Calculated properties

1. O vacancy near the interface of amorphous SiO2 on monolayer MoS2, 4.5 Å into the amorphous SiO2 from interface 1, total charge 0, reaction: Si-Si + H2O → Si-OH + H-Si: HSE06+D3(BJ) (remark: one path at one site in one model; may include a change elsewhere in the stack; the products have a lower arrangement; not checked against measurements) energy change from the isolated neutral site and gaseous H2O to the final state -1.13 eV